PH on Mo(110) / r²SCAN+rVV10//rev-vdW-DF2 (remark: the same calculation in rev-vdW-DF2 missed its lab check) / formation energy w.r.t. PH₃(g) + H₂(g) -2.60 eV
interstitial-type O defect near the boundary of non-crystalline HfO₂ on non-crystalline InGaZn₄O₇, 3.1 Å into the amorphous InGaZn4O7 from interface 1, bonded to 1 Ga + 1 In + 2 Zn at charge 0, bonded to 1 Ga + 1 In + 2 Zn at charge -2, Fermi level at the VBM of amorphous InGaZn4O7, against O2 molecules / HISS (remark: one site in one model; includes a wider rearrangement of the stack; not checked against measurements) / E_form(q = 0) 0.36 eV / E_form(q = -1) 3.25 eV / E_form(q = -2) 5.36 eV
CH₃CNCH₃ on Co/Si-terminated CoSi₂(110) / RPBE//rev-vdW-DF2 (remark: the same calculation in rev-vdW-DF2 missed its lab check) / E_form (ref. CH₄(g), NH₃(g), H₂(g)) 3.23 eV
Ti(CH3)2Cp adsorbed on N/Ti-terminated TiN(100) / RPBE//rev-vdW-DF2 (remark: the same calculation in rev-vdW-DF2 missed its lab check) / formation energy, ΔE_form, using solid Ti, CH₄ gas and H₂ gas as references 7.16 eV